First-principles data

AgCuO (space group P2₁/m) / r2SCAN / mean distance between the Ag site and its first-shell neighbors: 2.737 Å